Calculated properties

| Crystal | Space group | Method | Remark | Result |
|---|---|---|---|---|
| TaLu2RbO6 | P21/m, No. 11 | r2SCAN+rVV10 | - | net spin moment 0.00 μ_B/atom |
| MoCr2O6 | P42/mnm, No. 136 | r2SCAN+U+rVV10 | - | volume per atom 10.2 Å^3/atom |
| BeV3 | Pm-3n, No. 223 | GGA-PBE | - | calculated density 5.48 g/cm³; cohesive energy 4.97 eV/atom; N(E_F) 1.38 per eV per atom |
| PdCo2La2P4 | P-4m2, No. 115 | r²SCAN | - | volume per atom 17.4 Å^3/atom |
| CrUP2O8 | Cm, No. 8 | r2SCAN+U | the magnetic order is undecided | largest atomic magnetic moment 3.27 μB; μ_0M 0.16 T; energy by which FM order is favored over the best competing order -2 meV per magnetic atom |
| Mn2AgO4 | P2/m, No. 10 | HSE | - | bandgap calculated with the HSE06 hybrid functional 1.67 eV |
| AuFeK2F6 | I4/mmm, No. 139 | r2SCAN+U | - | heat of formation -2.35 eV/atom |
| MnBeSiTe4 | I-4, No. 82 | r2SCAN+rVV10 | - | heat of formation -0.29 eV/atom |